DFT (r2SCAN) run on Cd3S2Te in P63mc, No. 186 finished: volume = 28.4 Å³ per atom
DFT (r2SCAN) run on wurtzite CdSe, C-for-Se substitution (CSe), 1 in every 18 substituted finished: lattice constant a = 4.283 Å, lattice constant c = 7.082 Å, mean distance from the doped site to its 4 nearest neighbours = 2.305 Å, change in volume per atom = -2.581 %